[r2SCAN] LaBi3O4S2 (Pm): V/N = 18.6 Å³/atom
[r2SCAN] MoReIr2 (Cmcm): E_form = -0.36 eV per atom